aluminate sodalite WAl6Ca4O16 (I-43m, cubic) by r2SCAN + spin-orbit coupling => r2SCAN gap with the coupling 4.50 eV
NaHg2O2Cl (P6222) by r2SCAN + spin-orbit coupling => r2SCAN gap with the coupling 2.43 eV
BaTeF (C2/m, monoclinic) by r2SCAN + spin-orbit coupling => r2SCAN gap with the coupling 1.54 eV
Bi3PS3 (P2_1/m, monoclinic) by r2SCAN + spin-orbit coupling => r2SCAN gap with the coupling 0.00 eV
C8H6Cl2Cu2N4 (P2_1/c, monoclinic) by r2SCAN + spin-orbit coupling => r2SCAN gap with the coupling 0.80 eV
LaRbPo2 (R-3m, rhombohedral) by r2SCAN + spin-orbit coupling => r2SCAN gap with the coupling 1.07 eV
Bi2InRb3 (Ibam, orthorhombic) by r2SCAN + spin-orbit coupling => r2SCAN gap with the coupling 0.12 eV
ZnMg31O32 (Pm-3m, cubic) by r2SCAN + spin-orbit coupling => r2SCAN gap with the coupling 5.35 eV
Ra4CaCu2O9C (Amm2, orthorhombic) by r2SCAN + spin-orbit coupling (remark: Its Cu is formally divalent, but has no moment here. Opposed spins weren't tried, and may lie lower and have a far wider gap, so this state and its values may be false) => r2SCAN gap with the coupling 0.43 eV
Ca2Cs3Br7 (I4/mmm, tetragonal) by r2SCAN + spin-orbit coupling => r2SCAN gap with the coupling 5.09 eV
Zn2Ba2O2TeSe (P3m1, trigonal) by r2SCAN + spin-orbit coupling => r2SCAN gap with the coupling 1.22 eV
CdMgCaCl6 (P-31c, trigonal) by r2SCAN + spin-orbit coupling => r2SCAN gap with the coupling 5.06 eV
NbCu3Te2Se2 (Cmm2, orthorhombic) by r2SCAN + spin-orbit coupling => r2SCAN gap with the coupling 1.07 eV
C16H22O10Pb2 (P-1, triclinic) by r2SCAN + spin-orbit coupling => r2SCAN gap with the coupling 3.38 eV
InSiAs (Imm2) by r2SCAN + spin-orbit coupling => r2SCAN gap with the coupling 0.82 eV
SnGa2CaO6 (R3, rhombohedral) by r2SCAN + spin-orbit coupling => r2SCAN gap with the coupling 2.83 eV